We ran r2SCAN meta-GGA on N at the O position next to Sn at the Ga position (N_O–Sn_Ga) in InGaZnO4 (indium gallium zinc oxide) (P2/m) (with its cations ordered, on the O site with 2 Ga + 2 Zn neighbours at a mean 2.03 Å, net spin 1 μB at charge +1 and 0 μB at charge 0, in a metastable form at charge 0) and found that its generalised configuration coordinate offset ΔQ between the +1 and 0 charge states is 2.78 amu^½ Å and its largest atom displacement on changing charge state, +1/0 is 0.19 Å.

When Be at the Ga position next to C at the O position (Be_Ga–C_O) in β-gallium sesquioxide (in its lowest form at each charge) is calculated with r2SCAN meta-GGA (remark: the pair may not be bound; not checked against measurements), the (1−/1+) transition level above the valence band is 2.24 eV, the pressure coefficient of the (+1/-1) transition level relative to the valence band maximum is -13 meV/GPa and the linear pressure coefficient of E_CBM − ε(+1/-1) is 59 meV/GPa.

We ran r²SCAN on r²SCAN+rVV10 geometries on a C atom (in CHO2; bonded to H and 2 O) of the adsorbed product of the step OH* + HCOOH → O2CH* + H2O on hydroxylated anatase TiO2(001), with 4.7 terminal OH per nm² (coverage 0.78 per nm²) (remark: the real surface's full reconstruction is left out; the product may have lower forms) and found that its Q_Bader of C (ground state) is 1.66 e.

When an ordered monolayer of the phosphonic acid C4H11O3P (R-PO(OH)2 → RPO3H* + H*, R = butyl, H* on a surface anion) on clean α-Al2O3(1-102) surface (2.74 molecules per nm², 2 per cell) is calculated with r²SCAN+rVV10 on rev-vdW-DF2 geometries (remark: not checked against measurements; protons moved, so the layer isn't quite the equation's product), the SAM formation energy per molecule vs the unfunctionalized surface and gas-phase precursor (negative if exothermic) is -4.63 eV.